Computed values

1. MgSiSb2 (#122): PBEsol calculated Eg (direct) 0.866 eV
2. Ba2Tl2O5 (#46): r²SCAN (remark: without LO-TO splitting) top zone-centre optical mode 576 cm⁻¹
3. SrB2C2 (P4/mbm): PBEsol modulus of rigidity (Hill average) 94.00 GPa, polycrystalline Young's modulus (Hill) 228.5 GPa, second-order elastic constant C11 381.4 GPa, second-order elastic constant C12 198.2 GPa, second-order elastic constant C13 22.09 GPa, second-order elastic constant C33 156.3 GPa
4. Mg4CdZnO6 (P-3m1), -2.4% uniaxial strain along [0001], other dimensions held: HSE06 calculated Eg (direct) 4.095 eV